optB86b-vdW on r²SCAN geometries predicts that manganese diffusion by exchange with a vacancy in AlOs (Pm$\bar{3}$m, No. 221) (Al-site substitutional–vacancy pair, vacancy also on the Al site) (remark: the same calculation in r2SCAN missed its lab check) has an activation energy for diffusion with a frozen-in vacancy concentration of 4.61 eV.
r2SCAN gives the (Zn$_{\mathrm{Al}}$–Zr$_{\mathrm{Al}}$) defect complex in α-alumina (R$\bar{3}$c, No. 167) (in the q = 0 charge state) an O Bader charge averaged over 2 atoms located 4.6 Å from the center of the defect of -1.68 e.
r²SCAN molecular dynamics gives one impact of a neutral 50 eV Ar atom on initially clean buckled-dimer Si(100)-p(2×2) with 13.5 F atoms added per nm² (θ = 0°, aim point 0.1 Å from the topmost Si atom, impact parameters 1.30 Å to F at 0.8 Å above the top and 1.50 Å to F at 0.6 Å above the top, T = 0 K, at peak force on the projectile) (remark: one trajectory, not a mean) a force on the bombarding species of 82.0 eV/Å, a r$_{NN}$(projectile–Si) of 1.36 Å and an instantaneous projectile kinetic energy of 10.06 eV.
ωB97M-V//r²SCAN+rVV10 predicts that 2,2,6,6-tetramethyl-3,5-heptanedione (enol) adsorbed on hydroxylated anatase TiO2(001), with 4.7 terminal OH per nm² (adsorbed as the whole molecule, 0.39 per square nanometre) (remark: not checked against measurements; the real surface's reconstruction is left out) has an E$_{slab}$+ads − E$_{slab}$ − E$_{ads}$,free of -1.11 eV.
HSE06 predicts that Hf on Al's site next to Mg on Al's site in wurtzite AlN (P63mc) (charge -1, spin 1/2, about Cs symmetry, nucleus: Hf with 5 N at 2.04 to 2.92 Å, part of the defect and with the most spin) (remark: hardly checked against measurements for such a metal; the orbital term is left out, and may be large; the isotropic part lacks core polarization) has a ¹⁷⁷Hf principal hyperfine coupling constant (smallest in magnitude) of 62.7 MHz, a ¹⁷⁷Hf HFC principal value A$_{ii}$ (second largest in magnitude) of 66.5 MHz and a principal component of A(¹⁷⁷Hf) with the largest absolute value of 139 MHz.
HSE06 on r²SCAN+rVV10 geometries gives monoclinic (P21/c) HfO2 with Ti on 6.25% of the cation sites (clamped to the polar phase's (001) plane at 0% biaxial strain, in its own lowest orientation, one quasi-random Hf30Ti2O64 cell) (remark: not checked against measurements) a total energy difference with respect to the Pca2_1 ferroelectric film of -60.9 meV per formula unit.
r²SCAN+rVV10 predicts that polar orthorhombic (Pca21) Hf0.75Zr0.25O2 with Sc on 12.5% of the cation sites and compensating vacancies on 3.12% of the O sites (stress-free, one quasi-random Hf21Zr7Sc4O62 cell, uniform polarization reversal with oxygen crossing the cation planes, through Pbcm) has a mean anion displacement between the two polarization states, relative to the cations of 0.774 Å and a mean effective charge of an anion over its switching displacement of -2.02 e.
harmonic transition-state theory on r²SCAN+rVV10//rev-vdW-DF2 predicts that bond cleavage in MoBr$_4$* forming MoBr$_3$* + Br* on Si-terminated tetragonal MoSi$_2$(112) after preadsorption of 6.5 Br atoms nm⁻² (A = 1.24 nm²) (remark: the same calculation in rev-vdW-DF2 missed its lab check on clean surfaces' barriers; the surface itself rearranges; the layer has a lower arrangement that the search missed; the saddle has no imaginary mode on a rigid slab; the layer rearranges into a higher form than its reference, and a lower one may exist; getting through the layer probably has a higher barrier; may be too fast, as any rise to the separated fragments isn't counted) has a log10 of the forward rate coefficient in s⁻¹ at 200 °C of -11.3, a log10 of the forward rate coefficient in s⁻¹ at 300 °C of -7.5 and a log10 of the forward rate coefficient in s⁻¹ at 400 °C of -4.9.
CCSD(T)//ωB97X-D3(BJ) gives the gas-phase dissociative electron attachment e⁻ + ZnMe(OAc) → Zn(OAc)⁻ (rearranged) + CH3 (remark: not checked against measurements) an E$_{th}$ (thermochemical, 0 K) of 1.46 eV.
PBEsol ΔSCF on r²SCAN+rVV10 geometries gives a surface Cl atom (bonded to Ge, and to Al of the adsorbate; 0.1 Å above the adsorbate-free surface's top heavy atom) beside reacted AlMe2Cl (split into CH3AlCl2 (with Cl from the slab, on Cl) and CH3 (on Si)) on Cl-terminated Si$_{0.5}$Ge$_{0.5}$(100)-(2×1) (one Cl per dimer atom) (adsorption density 0.82 nm⁻²) (remark: its lab check passed, but had no case like this; one random arrangement of the alloy; other products may be lower) a binding energy E$_b$ of the chlorine 2p3/2 level with respect to the vacuum level of the surface without adsorbates (calibrated to one measured line) of 204.96 eV.
ωB97M-V/SMD//B3LYP-D4 gives silicon nitride Si-N scission by OH⁻ with N(CH$_3$)$_4$⁺ (aqueous, cluster model Si(NH$_2$)(OH)$_2$-NHSiH$_3$) (1 M pre-complexed etchant, +3 explicit H2O, associative route, alternative to the lowest route found) (remark: this method missed its lab check; ωB97M-V's Si-N barriers are far below those from measured etch rates) a ΔG‡ at 25 °C (maximum rise in G from the reactants or any prior minimum) of 62.6 kJ/mol.
HSE06 ΔSCF on r²SCAN geometries predicts that Cd on Ga's site next to a vacancy of P in zinc-blende GaP (F-43m) (charge +2, atom: Ga with 3 P at 2.29 to 2.30 Å, 2.9 Å from the defect) (remark: such values missed their lab check, which had only other elements; one k-point can split like atoms by about 0.3 eV) has a Ga 2p binding energy shift with respect to the pristine bulk of 1.29 eV.
r²SCAN-D4//ωB97X-D3(BJ) gives the gas-phase dissociation MnCp(CO)(SMe2) → MnCp(SMe2) + CO (remark: not checked against measurements) a BDE(0 K) of 2.13 eV.
LAK on r²SCAN geometries predicts that an O atom (bonded to 3 In at 2.04 to 2.21 Å) in amorphous In-Ga oxide (In:Ga = 3:1) (defect-free, quenched sample 8) (remark: such values missed their lab check; a learned potential made the glass) has a NQCC C_Q for ¹⁷O of 4.70 MHz.
RPBE//rev-vdW-DF2 predicts that the elementary step SiH$_3$CH$_3$* → CH$_3$* + SiH$_3$* over the Si termination of NbSi$_2$(10$\bar{1}$2) covered by an additional 13.7 Si atoms per nm² (A = 1.53 nm²) (remark: the layer has a lower arrangement that the search missed) has an E$_{TS}$ relative to the gas-phase reactant of 2.09 eV.
RPBE on r²SCAN geometries gives cobalt diffusion by exchange with a vacancy in Al$_3$Ni$_2$ (P$\bar{3}$m1, No. 164) (Ni sublattice, paired with V_Ni, rich limits at the elemental references or the onset of spontaneous vacancy formation, other compounds not considered) (remark: the same calculation in r2SCAN missed its lab check; diffusion in real samples may be far faster) a diffusion activation energy at the equilibrium vacancy concentration under Ni-rich conditions of 4.45 eV and a diffusion activation energy at the equilibrium vacancy concentration under Al-rich conditions of 2.96 eV.
PBEsol on r²SCAN geometries gives Li in solid solution in TiRu (Pm$\bar{3}$m, No. 221) (chemical potentials bounded by the elemental phases or spontaneous vacancy formation, competing compounds not considered) (remark: the same calculation in r2SCAN missed its lab check; this route is in doubt) an activation energy for Ru-vacancy-mediated diffusion at equilibrium under Ru-rich conditions, referenced to the most stable site of 8.66 eV and an equilibrium activation energy Q for diffusion via Ru vacancies in the Ti-rich limit, measured from its lowest-energy site of 5.28 eV.
PBE0-D3(BJ)//ωB97X-D3(BJ) predicts that the gas-phase dissociative electron attachment e⁻ + IrCp(CO)(NCMe) → IrCp(NCMe)⁻ + CO (NCMe: acetonitrile) (remark: not checked against measurements) has an E$_{th}$ (thermochemical, 0 K) of 1.30 eV.
DD-r²SCAN gives the (Y$_{\mathrm{Zr}}$–V$_{\mathrm{O}}$) defect complex in zirconium silicate (I4$_1$/amd, No. 141) (lowest-energy configuration for each charge state) (remark: not checked against measurements) a relaxation volume ΔV$_{rel}$ of the -1 charge state, Fermi energy at the valence band edge of 4.3 Å^3, a relaxation volume in charge state -1 with the Fermi level at the conduction band minimum of 0.0 Å^3, a formation energy shift per percent of tensile biaxial (001) strain, q = -1, at E$_F$ = E$_V$ of -84 meV/%, a minimum ∂E$_{form}$/∂ε over orientations, uniaxial tension along [100] with lateral relaxation, charge state -1, Fermi level at E$_v$ of -55 meV/% and a max ∂E$_{form}$/∂ε for [100] uniaxial stress, tension positive, maximum taken over orientations, charge state q = -1, ε$_F$ = VBM of -25 meV/%.
r2SCAN gives an O atom (bonded to 2 Ga and 1 Zn; 2.92 Å from the defect) at an O vacancy holding one H (charge +1; as H on metal; the missing O was bonded to 3 Ga; nearest metals Ga at 1.7 Å, Ga at 2.7 Å, Ga at 2.8 Å, Ga at 3.1 Å and Ga at 3.4 Å) in amorphous Ga-Zn-O with Ga:Zn = 5:1 (remark: such values missed their lab check; a learned potential made the glass; the sign means little, as η is near 1) a NQCC C_Q for ¹⁷O of 5.45 MHz and a η (EFG) of 0.95.
r²SCAN+rVV10//rev-vdW-DF2 predicts that the bond-breaking step (CH$_3$)$_3$CNH$_2$* → CH$_3$C(CH$_2$)(CH$_3$)NH$_2$* + hydrogen adatom on molybdenum (110) with a preadsorbed (CH$_3$)$_3$CN density of 2.9 nm⁻² (A = 1.75 nm²) (remark: the same calculation in rev-vdW-DF2 missed its lab check on clean surfaces' barriers) has a barrier height from the adsorbed reactant to the transition state of 0.78 eV and an E$_{TS}$ relative to the gas-phase reactant of 0.23 eV.
rev-vdW-DF2 predicts that the band of the N-C stretch of CH2 bonded to C and N (mixed with the N-C stretch of CH3 bonded to N; one mode per cell) at the reacting site before the step O-H* + (O)2Hf(NEtMe)2* → (O)3Hf(NEtMe)* + HNEtMe (earlier: Hf(NEtMe)4 binds at O-H and loses NEtMe as HNEtMe, then the grafted group loses NEtMe as HNEtMe to another O-H) on amorphous SiO$_2$ surface carrying 4.1 × 10¹⁴ OH/cm² (simulation cell of 1.5 nm²) (remark: such values missed their lab check in r2SCAN+rVV10; one small patch, and a learned potential made the glass) has a harmonic frequency ω of 1131 1/cm.
rev-vdW-DF2 predicts that COOH adsorbed on Rh(111) already carrying 3.0 PF$_3$ adsorbates per square nanometre (A = 1.01 nm²) has a d(O_ads–Rh_surf), shortest of 2.15 Å, a d(C_ads–Rh_surf), shortest of 1.97 Å, a longest O–C bond in the adsorbed species of 1.33 Å and a r(O–H) within the adsorbate of 0.98 Å.
rev-vdW-DF2//r²SCAN+rVV10 predicts that the reaction N-H* + Hf(NMe2)4 → N-Hf(NMe2)3* + HNMe2 (first ligand exchange) on θ-TaN(0001) terminated by a full layer of NH at the sites of the next N layer (surface supercell of 0.89 nm²) (remark: r2SCAN+rVV10 missed its lab check on barriers; a higher saddle may lie on the way; crowded by its periodic images; its electronic state is in doubt) has an activation energy from the adsorbed state of 0.77 eV, a relative energy of the transition state (zero = separated reactants) of 0.04 eV and a reverse activation barrier measured from the adsorbed final state of 0.53 eV.
r²SCAN+rVV10 gives monoclinic ZrO$_2$, space group P21/c, with Sr on 3.12% and Nb on 6.25% of cation sites (relaxed lattice parameters and positions (zero stress), one Zr$_{29}$Nb$_2$SrO$_{64}$ SQS, no configurational averaging) a mean atomic charge of Nb from Bader analysis of 2.88 e, a mean atomic charge of Zr from Bader analysis of 2.68 e, a mean atomic charge of Sr from Bader analysis of 1.58 e and a mean atomic charge of O from Bader analysis of -1.33 e.
a collision-limit estimate on PBE0-D3(BJ) predicts that the gas-phase reaction Co(OAc)3 → Co(OAc)2 + OAc (remark: not checked against measurements) has a log10 of the upper-bound first-order rate constant (s⁻¹) in the high-pressure limit at 200 °C of 1.0.
RPBE on rescaled rev-vdW-DF2 geometries gives Sb substituting for one Si atom in the top layer of Si/Ti-terminated TiSi(210) (lattice parameters b < c < a) (remark: the same calculation in rev-vdW-DF2 missed its lab check on pure metals) an energy change on replacing one silicon atom with antimony drawn from gaseous SbH$_3$ less 3/2 H$_2$, the removed atom going to solid silicon of -1.41 eV and a segregation energy E$_{seg}$ with respect to the same type of site at a depth of 5.0 Å (negative if this site is favoured) of -2.33 eV.
optB88-vdW//rev-vdW-DF2 predicts that the reaction H2* → 2 H* on Si-terminated MnP-type RhSi(011) (axes b < a < c) precovered with 8.8 Cl per nm² (A = 1.58 nm²) (remark: not checked against measurements) has a reaction energy at infinite separation of the adsorbed species of -0.47 eV.
r²SCAN+rVV10 gives the band of the symmetric Zn-O stretch of O bonded to Al and three Zn (mixed with the motion of the slab's own bonds; one mode per cell) at the reacting site before the step AlMe2* → AlMe* + Me* (earlier: AlMe3 monomer dissociates at its bond to Me) on uncovered amorphous InGaZnO$_4$ (simulation cell of 1.2 nm²) (remark: not checked against measurements; one small patch, and a learned potential made the glass; less sure, as it couples to atoms that were held) a surface-normal component of the infrared intensity per cell of 16 km/mol.
r²SCAN+rVV10 predicts that the short-circuited Rh/o-Hf$_{0.5}$Zr$_{0.5}$O$_2$/Rh heterostructure (polar Pca2_1 phase, all layers (111)-oriented) (10 cation planes in the ordered alloy film, lattice mismatch taken up by straining the fcc rhodium, sharp-interface monodomain model, polarization relative to the cubic fluorite parent) (remark: this method missed its lab check; includes any change in the interface's bonding) has a change in electron Schottky barrier height on polarization reversal (P away from minus toward the electrode) of -0.11 eV and an effective screening length of the electrodes of -0.014 Å.
optB86b-vdW on r²SCAN geometries predicts that Sb on Nb's site in NbC (Fm-3m) (rich limits set by the pure elements or spontaneous vacancies, ignoring other compounds) (remark: not checked against measurements) has a Sb impurity formation energy in the Nb-rich limit, referenced to bulk Sb of 4.79 eV and a Sb impurity formation energy in the C-rich limit, referenced to bulk Sb of 4.66 eV.
r²SCAN on HSE06 geometries predicts that the (Al$_{\mathrm{Hf}}$–Al$_{\mathrm{Hf}}$) defect complex in ordered Hf$_{0.5}$Zr$_{0.5}$O$_2$ (Pc, No. 7) (polar orthorhombic phase, Hf and Zr in alternate (001) planes, charge -1, spin 1/2, about C1 symmetry, nucleus: Zr with 7 O at 2.03 to 2.33 Å, 2.22 Å from the atom with the most spin) (remark: this charge is never the stable one) has a quadrupole interaction constant eQV_zz/h for zirconium-91 of -32.9 MHz and a ∫(ρ↑ − ρ↓) dV over the atom's Voronoi cell of -0.008 electrons.